monoclinic Tl3Np2VSe6 (C2/m); r2SCAN+rVV10; mean Bader basin volume (Tl): 30.2 Å³; mean Bader basin volume (Np): 21.2 Å³; mean Bader basin volume (V): 12.7 Å³; mean Bader basin volume (Se): 31.1 Å³
cubic YMgCo4 (F-43m); r2SCAN meta-GGA; theoretical band gap: 0.00 eV
tetragonal Mg6PdSn (P4/mmm); r2SCAN meta-GGA; absorption of a small sphere in water (400 to 700 nm): 12 μm²/μm³; absorption of a small sphere in water (700 to 1350 nm): 3.4 μm²/μm³
cubic YbRhF6 (Fm-3m); r2SCAN shifted to the HSE06 gap; onset of direct absorption at 10 per μm: 4.01 eV; direct absorption at 589 nm: 0.00 per μm; efficiency of an ideal solar cell 0.5 μm thick by direct absorption: 0.0 %
tetragonal Y2Pd4GaAl3 (P-4m2); r2SCAN meta-GGA; interband ε2 (0.5 eV): 101; interband ε2 (0.75 eV): 41; interband ε2 (1 eV): 24; interband ε2 (1.25 eV): 17; interband ε2 (1.5 eV): 14; interband ε2 (2 eV): 8.1
monoclinic CuAu2InO6 (C2/c); r2SCAN+U+rVV10; theoretical band gap: 0.68 eV
monoclinic Sr3Ga2Al4 (C2/m); r2SCAN meta-GGA; reflectance (450 nm): 58 %; reflectance (550 nm): 58 %; reflectance (633 nm): 56 %; reflectance (650 nm): 55 %
triclinic NiFe3V2(PO4)6 (P1); r2SCAN+U; electron effective mass: 14.00 m_e
rhombohedral Tl2AgIn3F12 (R-3m); r2SCAN meta-GGA; formation energy: -2.43 eV/atom
orthorhombic Sr2(AsO4)Br (Pbcm); r2SCAN meta-GGA; field gradient Vzz (As): 3.74 ×10²¹ V/m²; field gradient's asymmetry (As): 0.18; quadrupole coupling size (As): 28.1 MHz; highest NQR line (As): 14.1 MHz; field gradient Vzz (Br): 4.50 ×10²¹ V/m²; field gradient's asymmetry (Br): 0.63
monoclinic InMoO4 (P2_1/c); r2SCAN+U; hole mass (at 9° from c): 2.5 m_e; hole mass (along b): 4.8 m_e; hole mass (at 9° from the normal to the bc plane): 5.9 m_e
monoclinic silver antimony selenide (C2/c); r2SCAN+rVV10; band centre from the valence band top (filled shells, Se 4p): -3.04 eV